Calculated properties

Calculations on B$_3$P$_2$Sb in No. 156 with HSE06@PBE yield a calculated width of the largest electronic gap close to E$_F$ of 0.888 eV and a calculated highest occupied to lowest unoccupied eigenvalue gap of 0.888 eV.
Calculations on the (110) surface of BN in F-43m (9.0 Å film) with GGA-PBE yield a specific surface energy of 2.78 J/m².
With LDA, we obtain for Sb$_4$SeS$_2$Te$_3$ in No. 1 (remark: doubtful: the gap is so narrow that the bands may be inverted) a direction-averaged hole mass m$_h$ (harmonic mean) of 0.182 mₑ.
Calculations on Sn$_2$SiGeO$_8$ in No. 6 with GGA-PBE yield an electron effective mass of 0.22 mₑ.
Calculations on Ga$_6$In$_2$P$_6$SbAs in No. 1 with GFN1-xTB (tight binding) yield a G$_{VRH}$ of 31.76 GPa, a polycrystalline Young's modulus (Hill) of 82.67 GPa, a highest phonon frequency at q = 0 for the cell used in the calculation of 347.4 cm-1, an energy of mixing ΔE$_{mix}$ (reference states: InGa$_3$P$_3$As and InGa$_3$P$_3$Sb, both in space group P1) of -1.529 meV per atom, a VRH Poisson's ratio of 0.302 and an empirical-model Hv of 4.795 GPa.
With GGA-PBEsol, we obtain for a V$_{\mathrm{As}}^{×}$ center in Al$_2$PAs in No. 160 (under +1.2% of biaxial strain in the (0001) plane ({111} on the underlying cubic axes), 52-atom cell, from the pure elements) a formation energy of 3.96 eV.
Calculations on a V$_{\mathrm{Ge}}^{×}$ center (next to 4 Si) in Sn$_2$GeSi in No. 156 (32-atom cell, from the pure elements) with MACE-MPA-0 (machine-learned potential) yield a formation energy of 1.28 eV.
With AM05, we obtain for Na$_4$SSe in No. 123 a calculated E$_{gap}$ of 2.30 eV.
Calculations on a Zn$_{\mathrm{In}}$ center (site 8 of 8) in In$_8$N$_7$As in No. 8 (12.5% Zn) with GGA-PBE (remark: doubtful) yield a near-Fermi-level density of states (DOS, window half-width ≈ 0.4 eV) of 0.162 states/eV per atom.
With optB88-vdW, we obtain for Y$_2$ScLaO$_6$ in No. 8 an electron effective mass of 1.09 mₑ.
Calculations on a Fe$_{\mathrm{Co}}$ center (next to 6 Co, 6 Ge and 1 Si) in Co$_4$SiGe$_3$ in No. 146 (under -1% of biaxial strain in the (0001) plane ({111} on the underlying cubic axes), 6.25% Fe) with GGA-PBEsol yield a calculated highest occupied to lowest unoccupied eigenvalue gap of 0.000 eV.
Calculations on the (1 1 0) facet of CsCl-type AlRh (12.7 Å film) with GGA-PBEsol yield a work function φ of 4.83 eV.
Calculations on a V$_{\mathrm{Si}}^{×}$ center (site 1 of 4) in Sn$_2$Si$_4$C$_5$Ge in No. 156 (36-atom cell, from the pure elements) with LDA (remark: doubtful: it includes the strain energy of another functional's geometry) yield a formation energy of -0.28 eV.
With r²SCAN, we obtain for the (11$\bar{2}$0) facet of Al$_2$Ga$_2$SbAs$_3$ in No. 160 (6.2 Å film) a calculated E$_{gap}$ of 0.50 eV.
With SevenNet-l3i5 (machine-learned potential), we obtain for the (11$\bar{2}$0) facet of ScYO$_3$ in No. 161 (11.1 Å film) a specific surface energy of 1.19 J/m².
Calculations on SnGe$_3$Se$_2$Te$_2$ in No. 8 with PET-OMat-S (machine-learned potential) yield a volume per atom of 27.4 Å3/atom.
Calculations on a (001)-cut slab of Al$_2$CuMg (about 11 Å thick, with Tl for the outermost Al) with r2SCAN+D4 yield a near-Fermi-level density of states (DOS, window half-width ≈ 0.2 eV) of 0.419 states/eV per atom.
Calculations on Ru substituting for Tc in Tc in Fm-3m (1 in 27) with WC yield a near-Fermi-level density of states (DOS, window half-width ≈ 0.4 eV) of 1.095 states/eV per atom.
With HSE06@PBE, we obtain for the (1 0 0) facet of Ga$_2$InP$_2$As in No. 44 (6.1 Å film) a calculated minimum direct energy gap of 1.596 eV.
With LDA, we obtain for an Al$_{\mathrm{Sn}}$ center (4-fold site) in SnCSi in No. 156 (1 in 8) (remark: doubtful: it includes the strain energy of another functional's geometry) a ΔE$_{sub}$ of -1.40 eV.
With WC, we obtain for a V$_{\mathrm{K}}^{×}$ center in NiKPS$_4$ in No. 136 (28-atom cell) a total spin moment per cell of 1 Bohr magnetons and a maximum local spin moment of 0.181 Bohr magnetons.
With PET-OMAD-S (machine-learned potential), we obtain for the (11$\bar{2}$0) facet of VWHfC$_3$ in No. 156 (4.7 Å film) a specific surface energy of 3.25 J/m².
With r²SCAN, we obtain for the (010) surface of monoclinic KO3Cl in P21/m (16.8 Å film) a mean nearest-neighbor separation of 1.741 Å, an extent of the slab's atomic coordinates along the surface normal of 16.13 Å and a closest atom–atom distance of 1.477 Å.
With r²SCAN, we obtain for a C$_{\mathrm{As}}$ center (site 1 of 2) in In$_4$NAs$_2$Sb in No. 25 (12.5% C) a near-Fermi-level density of states (DOS, window half-width ≈ 0.4 eV) of 0.138 states/eV per atom.